Computed values

[ωB97M-V//PBE0-D3(BJ)] gas-phase reaction SnH3(NHtBu) → SnH2 + tBuNH2 (remark: not checked against measurements): reaction enthalpy at 298 K = 67.3 kJ/mol, Gibbs energy of reaction at 298 K and 1 bar = 22 kJ/mol, Gibbs energy of reaction at 500 K and 1 bar = -10 kJ/mol, Gibbs energy of reaction at 700 K and 1 bar = -40 kJ/mol
[HSE06] cubic diamond (C), magnesium substitutional, charge -1, spin 1/2, about C3v symmetry, nucleus: Mg with 12 C at 1.83 to 2.57 Å, part of the defect, 1.88 Å from the atom with the most spin (remark: the isotropic part lacks core polarization): isotropic ²⁵Mg hyperfine coupling a = 10.1 MHz, axial ²⁵Mg hyperfine coupling b (A∥ = a + 2b) = -7.23 MHz
[ωB97X-D3(BJ)] gaseous Al(NCO)2⁺, singlet, cation of: bis(isocyanato)aluminium: Hirshfeld charge on the Al atom = 1.15 e, Hirshfeld charge on each isocyanato ligand = -0.07 e
[CCSD(T)//ωB97X-D3(BJ)] dissociative attachment process e + BiBr3 → Br + BiBr2⁻ in the gas phase (remark: not checked against measurements): thermochemical threshold energy at 0 K = -0.04 eV
[rev-vdW-DF2 on r²SCAN+rVV10 geometries] phosphosilicate glass with one P to eight Si (modelled as Si32P4O74), reaction P=O + H2O → P(OH)-OH of one molecule with one P=O bond, mean over 3 typical bonds (remark: barely checked against measurements; the glass is a bond-switching model; probably about 0.2 eV too low, to judge by coupled cluster on molecules): transition-state energy (relative to the free gas and the empty glass) = 1.01 eV, activation barrier (from the molecule's lowest state beside the bond) = 1.48 eV
[r²SCAN+rVV10] an adatom of S on free-standing monolayer WS2 (2H) under 2% biaxial compression: most stable charge with Fermi level in mid gap = 0.00 e
[ωB97M-V//ωB97X-D3(BJ)] gas-phase dissociative ionization e⁻ + HfCl4(PMe3) → HfCl3(PMe3) + Cl⁺ + 2 e⁻ (remark: not checked against measurements): thermochemical threshold energy at 0 K = 18.07 eV
[harmonic transition-state theory on optB88-vdW//rev-vdW-DF2] CH3N(CH3)CH2CHN(CH)CH3(ads) → CH3N(CH3)CH2CHN(C)CH3(ads) + H(ads) on CoAl(110) with mixed Al/Co termination (remark: the same calculation in rev-vdW-DF2 missed its lab check on barriers): log10 of the forward rate constant in s⁻¹ (200 °C) = 8.9, log10 of the forward rate constant in s⁻¹ (300 °C) = 9.7, log10 of the forward rate constant in s⁻¹ (400 °C) = 10.3, log10 of the backward rate constant in s⁻¹ (300 °C, per site at unit coverages) = 4.6
[r2SCAN] Ca3Ni7B2 (space group R-3m), at the r2SCAN equilibrium geometry: ballistic conductance per area (across the (0001) plane) = 0.279 ×10¹⁵ S/m², ballistic conductance per area (across the (10-10) plane) = 0.170 ×10¹⁵ S/m², ballistic conductance per area (across the (11-20) plane) = 0.169 ×10¹⁵ S/m², ballistic conductance per area (across the (10-11) plane) = 0.176 ×10¹⁵ S/m²
[transition-state theory on ωB97M-V//PBE0-D3(BJ)] the gas-phase reaction BCl2(NHiPr) → BCl2(NH2) + propene (remark: not checked against measurements): log10 of the high-pressure rate constant in s⁻¹ (200 °C) = -22.0, log10 of the high-pressure rate constant in s⁻¹ (300 °C) = -15.7, log10 of the high-pressure rate constant in s⁻¹ (400 °C) = -11.3
[transition-state theory on optB88-vdW//r²SCAN+rVV10] methylated amorphous SiO2 (a model of SiOCH), with 2.8 Si-CH3 and 1.4 OH per nm², carrying the product of O-H* + Ru(cymene)(chd) → O-Ru(cymene)(chd·H)*, reaction Ru(cymene)(chd·H)* + H2 → RuH(cymene)* + chd·H2, 1.45 nm² supercell, gas pressure 10 Pa (remark: not checked against measurements; a higher saddle may lie on the way; a lower path may exist; one patch of a glass that a learned potential made; the slab may have a lower form): Arrhenius activation energy of the reaction from the adsorbed state (250 °C) = 0.71 eV, log10 of the rate constant of the reaction from the adsorbed state in s⁻¹ (250 °C) = 4.8, log10 of the reverse rate constant in s⁻¹ (250 °C) = 7.1, log10 of the reaction probability per collision (250 °C) = -7.9
[PBEsol + transition-state theory with r²SCAN vibrations] the Al adatom on Al-terminated C2/m CuAl(11-1), top atoms shifted to the lowest form found in the cut's own cell, cell with β = 125° (remark: the same calculation in r2SCAN missed its lab check on pure metals' adatoms; another, rearranged cut of this plane is lower; this form of the face wouldn't be stable in equilibrium): log10 of the defect's own diffusion coefficient in cm²/s at 300 °C (along [1-10]) = -8.1